crystal; symmetry; case; functional; result
MoMnCo2; P4/mmm; neutral Mo vacancy, 32-atom cell; DFT (PBEsol); "N(E) within ~0.4 eV of E_F 1.061 states/eV per atom; spin polarisation of the electronic states near the Fermi level 0.46 %; M_tot per cell 11.38 μB; maximum spin magnetic moment on a single atom 2.054 μB"
rhombohedral Pd3Tl2Se2; #166; -; r2SCAN meta-GGA; N(E) within ~0.4 eV of E_F 0.515 states/eV per atom